Calculated properties

Crystal & Case & Method & Remark & Result \\
\hline
unpassivated Co(0001) surface & reaction WF6 → WF5* + F* (dissociative adsorption), surface supercell of 0.84 nm² & r²SCAN+rVV10 & - & ZPE(product) − ZPE(separated reactants) -0.01 eV \\
fluorinated α-phase Al2O3(0001) with 10.2 F per square nanometre & ligand transfer F* + AlCl(CH3)2 → CH3* + AlFCl(CH3), which hands CH3 to a top Al atom (originally bonded to 2 O and 2 F; already with 2 CH3 in place of as many F), cell area 1.37 nm² & r²SCAN+rVV10 & other bonds change too; the product has a lower form; the starting surface has a lower form & ZPE correction to the reaction energy (separated reactants → separated products) 0.02 eV \\
α-quartz SiO2(10-10) with 7.6 vicinal silanols per 100 Å² & etch step (*O)3Si(OH) + HF(g) + NH3(g) → (*O)3SiF + H2O(g) + NH3(g) (HF replacing OH, with NH3 as the proton's relay), in-plane cell area of 1.31 nm² & r²SCAN+rVV10 & - & ZPE correction to the reaction energy (separated reactants → separated products) 0.00 eV \\
Si(110) with a monolayer of H (one on each outermost Si atom) & etch step (*Si)(*SiH)2SiH + H2O2(g) → (*Si)(*SiH)SiH(OH) + *SiH(OH) (H2O2 breaking the Si-Si chain bond), in-plane cell area of 1.25 nm² & r²SCAN+rVV10 & - & ZPE correction to ΔE_rxn (product relative to separated reactants) 0.08 eV \\
hydrogenated amorphous silicon, with 10% H (modelled as H12Si108) & reaction Si-Si + HBr → Si-Br + H-Si of one molecule with one Si-Si bond, at one 2.31 Å bond picked as typical, with the attacked Si bonded to 4 Si, and the leaving Si to 4 Si at angles of 100°, 103° and 109° to the bond & r²SCAN+rVV10 & a learned potential made the glass; other bonds change too; some cells of the glass have a lower form; the molecule splits at another bond first; the attacked bond doesn't fully break & reaction-energy zero-point correction ΔZPE (free gas and pristine glass as reference) 0.05 eV \\